DFT results

Task: estimate the r2SCAN result for a (10-13)-oriented surface of MoN2Ti [P63/mmc].
Answer: γ_surf 1.17 J/m^2

Q: What does r2SCAN give for a (101)-oriented surface of lanthanum(III) molybdate [P-421m] (remark: perhaps lowered by a distortion)?
A: The γ_surf is 0.46 J/m^2.

Q: What does r2SCAN give for a (130)-oriented surface of Be3Cd16PdS20 [I-4]?
A: The γ_surf is 0.46 J/m^2.

Task: estimate the r2SCAN result for the (001) surface of Sm2WC2 [P42/mnm].
Answer: γ_surf 1.28 J/m^2

Task: estimate the r2SCAN result for a (203)-oriented surface of Au8Ba3Pt7 [Cmmm].
Answer: γ_surf 1.16 J/m^2

Q: What does r2SCAN give for a (110)-oriented surface of scandium pyrogermanate [Fd-3m] (remark: may be polar)?
A: The γ_surf is 1.71 J/m^2.

Task: estimate the r2SCAN+rVV10 result for a (10-17)-oriented surface of GST124 [R3m] (remark: may be polar).
Answer: γ_surf 0.40 J/m^2

Task: estimate the r2SCAN result for the (110) surface of Rb3BiS3 [P213].
Answer: γ_surf 0.24 J/m^2

Task: estimate the r2SCAN+rVV10 result for a (010)-oriented surface of CdF23Mg8Na7O [P1].
Answer: γ_surf 0.77 J/m^2

Task: estimate the r2SCAN result for the (0001) surface of Ni14Cu10Ag3 [P-3m1].
Answer: γ_surf 1.21 J/m^2

Task: estimate the r2SCAN result for the (10-1) surface of BaAl2C2 [P21/m].
Answer: γ_surf 1.06 J/m^2

Task: estimate the r2SCAN+U+rVV10 result for a (011)-oriented surface of copper metasilicate [P-1].
Answer: γ_surf 1.20 J/m^2

Task: estimate the r2SCAN result for a (10-17)-oriented surface of InO2Tl [R-3m] (remark: may be polar).
Answer: γ_surf 0.63 J/m^2

Q: What does r2SCAN give for the (100) surface of InAlAs2 [P-4m2]?
A: The γ_surf is 0.69 J/m^2.

Task: estimate the r2SCAN+rVV10 result for a (112)-oriented surface of Ga2Ru4SnZn [P4/mmm].
Answer: γ_surf 2.01 J/m^2

Q: What does r2SCAN+rVV10 give for a (201)-oriented surface of radium carbonate [Pnma]?
A: The γ_surf is 0.55 J/m^2.

Task: estimate the r2SCAN result for a (001)-oriented surface of BiC2Hf3Zn [C2/m].
Answer: γ_surf 2.33 J/m^2

Q: What does r2SCAN give for a (10-11)-oriented surface of O2Zr3 [R-3c]?
A: The γ_surf is 1.77 J/m^2.

Task: estimate the r2SCAN+rVV10 result for the (11-22) surface of BaGe3 [P63/mmc].
Answer: γ_surf 0.57 J/m^2

Task: estimate the r2SCAN result for a (100)-oriented surface of Ca2Sn5Te8 [P4/mmm] (remark: perhaps lowered by a distortion).
Answer: γ_surf 0.22 J/m^2

Task: estimate the r2SCAN result for the (101) surface of Ta2VO6 [I41/amd].
Answer: γ_surf 1.14 J/m^2

Q: What does r2SCAN give for a (010)-oriented surface of Ga2Nd2O7Sr [Cc]?
A: The γ_surf is 1.32 J/m^2.

Task: estimate the r2SCAN+rVV10 result for the (01-12) surface of MgGe2Te2 [P-3m1].
Answer: γ_surf 0.55 J/m^2

Q: What does r2SCAN give for a (110)-oriented surface of LuNi [Pm-3m] (spin polarization neglected)?
A: The γ_surf is 1.36 J/m^2.